DFT results

r2SCAN+rVV10 gives an Au atom occupying a Ta lattice site (Au_Ta) (site 1 of 2) in 4Hb-TaSe2 (P63/mmc) (25% Au doping) a density of states within about 0.4 eV of the Fermi level of 0.617 states/eV per atom.